Simulation summary

compound & case & functional & remark & ΔE_B(Zn 2p) with respect to the pristine-film Zn average [eV] \\
\hline
amorphous indium gallium zinc oxide with an atomic ratio of In:Ga:Zn = 1:1:4 & Zn atom (with a share of the trapped electrons; neighbours O at 1.87, 2.00 and 2.49 Å; nearest metal Zn at 2.48 Å; 1.58 Å from the defect) at an O vacancy holding one H (charge -1; as H on metal; the missing O was bonded to 1 In, 1 Ga and 2 Zn; nearest metals Zn at 1.6 Å, In at 1.6 Å, Zn at 2.1 Å, Zn at 2.4 Å and Ga at 2.9 Å) & HSE06 ΔSCF on r²SCAN geometries & not checked against measurements; a learned potential made the glass; it may ionize in a larger cell; metals trap two of the electrons, and in HSE06 such forms are almost never as stable as charge +1; without the cell's charged background, about 0.2 eV higher per unit of positive charge & 0.00 \\